{"compound": "monoclinic HfTiS₂Se₂", "space_group": "C2/m", "system": "neutral Ti antisite on the Hf site (Ti_Hf), vs. pure elements, 36 atoms/cell", "method": "rVV10", "E_f [eV]": 0.7}
{"compound": "Zr2Co2Au", "space_group": "P4/mbm", "system": "(100) surface, 3.4 Å film", "method": "HSE03", "electronic density of states near the Fermi level (within about 0.2 eV) [states/eV per atom]": 0.508, "spin polarisation of the electronic states near the Fermi level [%]": 20.68, "maximum atom-resolved spin moment [μ_B]": 1.710}
{"compound": "monoclinic SnSTe", "space_group": "P2₁/c", "method": "rev-vdW-DF2", "median of the energy distribution of optical transitions [eV]": 2.857}
{"compound": "monoclinic RuNi₄Al₅(110) surface", "space_group": "C2/m", "system": "d_slab = 7.7 Å", "method": "r2SCAN meta-GGA", "electronic density of states near the Fermi level (within about 0.2 eV) [states/eV per atom]": 0.471}
{"compound": "In3Ga3P4As2", "space_group": "P1", "system": "Sn substituting for As (site 1 of 2), 1 in 6", "method": "r2SCAN meta-GGA", "lattice constant a [Å]": 4.031, "b-axis lattice constant [Å]": 8.226, "unit cell dimension c [Å]": 9.209, "mean dopant–neighbour distance over the 4 closest atoms [Å]": 2.661, "ΔV/V (per-atom volumes) [%]": 1.189}
{"compound": "half-Heusler TiNiSb(110) surface", "system": "d_slab = 12.5 Å", "method": "BLYP", "vacuum work function [eV]": 4.0}
{"compound": "monoclinic Sn₃GeSSe₇", "space_group": "Cm", "system": "Te on the Se site (Te_Se) (site 6 of 7), on 1 of 21 sublattice sites", "method": "rVV10", "calculated electronic gap between occupied and empty levels [eV]": 0.000}
{"compound": "tetragonal Ba₂Ca₂SbBiS", "space_group": "I4mm", "system": "N on the S site (N_S), on 1 of 5 sublattice sites", "method": "optB88-vdW", "remark": "doubtful: it includes the strain energy of another functional's geometry", "ΔE_sub [eV]": 1.8}